Calculated properties

Zn$_5$HgSTe$_3$Se$_2$ (Pm, no. 6); HSE06 hybrid DFT; density 5.779 g/cm³; mean distance to the nearest neighbour 2.516 Å; lattice constant a 7.290 Å; lattice constant b 4.202 Å; lattice constant c 10.32 Å; β of the conventional cell 90.29 °
Co$_{10}$Cu$_2$MoW$_3$ (P4/mmm, no. 123), at 2.5 GPa; DFT (PBEsol); density of states within about 0.4 eV of the Fermi level 1.004 states/eV per atom; spin polarisation near the Fermi level -10.05 %
Al$_5$NiCoTa (Pmm2, no. 25); EAM (force field) (remark: doubtful: it relaxed to a cell whose proportions differ from the given one's by over 8%); volume 15.2 Å³ per atom
ZrNbCu2Sn4 (Cmm2), P4mm order; DFT (PBEsol); density of states within about 0.4 eV of the Fermi level 0.343 states/eV per atom
blue gold (In$_2$Au), +3.6% shear strain between [001] and [110]; OFR2; shear stress 0.756 GPa
FeCo$_7$ (Imm2, no. 44); DFT (PBEsol) (remark: doubtful: the average over energy may be far from the value at the Fermi level itself, and can even change the other way); density of states within about 0.2 eV of the Fermi level 0.939 states/eV per atom
Al$_3$SbAs$_2$ (P$\bar{3}$m1, no. 164); rVV10; formation energy -0.09 eV per atom
Pt$_2$MnSc (P4/mmm, no. 123), -1.2% biaxial strain in the (001) plane; DFT (PBEsol) (remark: doubtful); magnetocrystalline anisotropy (positive for an easy axis) 0.518 meV/atom; magnetocrystalline anisotropy per volume (positive for an easy axis) 5.467 MJ/m³; energy relative to the unstrained cell 3.871 meV/atom